## CeAg3As2 [P-3m1]
r2SCAN results
magnetic moment per atom: 0.2 μB/atom